First-principles data

- trigonal KHgCdF6 [P312]: DFT (r2SCAN) local magnetic moment on Hg 0.28 Bohr magnetons, local magnetic moment on F 0.12 Bohr magnetons
- PbVF6 [P-1]: r2SCAN+U local magnetic moment on V 0.78 Bohr magnetons
- triclinic C12H8N2O9P2VZn2 [P-1]: r2SCAN+rVV10 local magnetic moment on V 0.68 Bohr magnetons
- cubic MgMoFe4 [F-43m]: DFT (r2SCAN) local magnetic moment on Mg -0.10 Bohr magnetons, local magnetic moment on Mo -1.31 Bohr magnetons, local magnetic moment on Fe 2.48 Bohr magnetons
- Pb2USe4 [Pbam]: r2SCAN+rVV10 local magnetic moment on U 2.00 Bohr magnetons
- tetragonal TaFe2Ru [P4mm]: DFT (r2SCAN) local magnetic moment on Ta -0.29 Bohr magnetons, local magnetic moment on Ru 0.40 Bohr magnetons
- Tl2UCl5F [Cm]: r2SCAN+rVV10 local magnetic moment on U 1.59 Bohr magnetons
- Co3Ni4Ir [C2/m]: DFT (r2SCAN) local magnetic moment on Ir 0.58 Bohr magnetons